compound & symmetry & functional & result \\
\hline
Sc$_{4}$SiTe$_{2}$Se & P2/m & r²SCAN & calculated electronic band gap E$_{g}$ with SOC included 0.00 eV \\
FePS & Pmn2$_{1}$ & r²SCAN & intraband plasma frequency 1.52 eV; √⟨v_F²⟩ 2.81 ×10⁵ m/s; ρ$_{0λ}$ product 63.2 ×10⁻¹⁶ Ω m²; ω$_{p}$,min 0.93 eV; maximum Drude plasma frequency 1.79 eV; ρ$_{0λ}$ along the best axis 47.3 ×10⁻¹⁶ Ω m² \\
CsFeCr2O8 & P-3 & r2SCAN+U & effective mass of electrons 3.00 m_0 \\
PaFe$_{4}$P$_{12}$ & Im$\bar{3}$ & r²SCAN & E$_{form}$ -0.56 eV/atom \\